Computed values

| Formula | Symmetry | Theory | Result |
|---|---|---|---|
| PbNiCr2O8 | P-3m1 | r²SCAN+U shifted to the HSE06 gap | refractive index n (λ → ∞) 2.21; high-frequency dielectric constant 4.90; refractive index at 589 nm 2.33; double refraction at long wavelengths 0.070; Δn at 589 nm 0.113; constringence 13 |
| Ba₂Pt₄InAs₃ | P4̄m2 | r²SCAN | average volume per atom 22 Å3/atom |